Calculated properties

Within HSE, WTiCaBa<sub>3</sub>O<sub>9</sub> (#186) is found to have a total magnetic moment per atom of 0.00 Bohr magnetons per atom.